{"formula": "orthorhombic Ti3C", "sg": "Immm, #71", "xc": "r²SCAN", "dNN(Ti–C) [angstrom]": 2.09}
{"formula": "orthorhombic RbCaAsO4", "sg": "Cmcm, #63", "xc": "r²SCAN", "dNN(As–O) [angstrom]": 1.68, "dNN(Ca–O) [angstrom]": 2.28, "dNN(Rb–O) [angstrom]": 2.71}
{"formula": "triclinic XeTe4O4F20", "sg": "P-1, #2", "xc": "r2SCAN+rVV10", "dNN(Te–F) [angstrom]": 1.83, "dNN(Te–O) [angstrom]": 1.89, "dNN(Xe–O) [angstrom]": 2.05}
{"formula": "rhombohedral Cu3(PO4)2", "sg": "R3, #146", "xc": "r2SCAN+U", "dNN(P–O) [angstrom]": 1.47, "dNN(Cu–O) [angstrom]": 1.91}
{"formula": "orthorhombic Co2Ni3Pt3", "sg": "Pmmm, #47", "xc": "r²SCAN", "dNN(Ni–Pt) [angstrom]": 2.55, "dNN(Co–Ni) [angstrom]": 2.56}
{"formula": "tetragonal Ti12ZnGa3", "sg": "P4/mmm, #123", "xc": "r²SCAN", "dNN(Ti–Ga) [angstrom]": 2.82, "Ti–Ti nearest-neighbor distance [angstrom]": 2.82, "dNN(Ti–Zn) [angstrom]": 2.84}
{"formula": "hexagonal Nb4InGeC2", "sg": "P-6m2, #187", "xc": "r²SCAN", "dNN(Nb–C) [angstrom]": 2.19, "dNN(Nb–Ge) [angstrom]": 2.71, "dNN(Nb–In) [angstrom]": 3.03}
{"formula": "monoclinic Tl3HoSc2Te6", "sg": "C2/m, #12", "xc": "r2SCAN+rVV10", "dNN(Sc–Te) [angstrom]": 2.95, "dNN(Ho–Te) [angstrom]": 3.04, "dNN(Tl–Te) [angstrom]": 3.37}